Calculated properties

Calculations on CrF3 (R-3c) with r2SCAN+U yield a formation energy of -3.04 eV atom⁻¹. Measurements on CrF3 (R-3c) find a formation enthalpy of -265.2 kcal/mol (298 K).

With r2SCAN, we obtain for YAu3 (Pmmn) a formation energy of -0.77 eV atom⁻¹.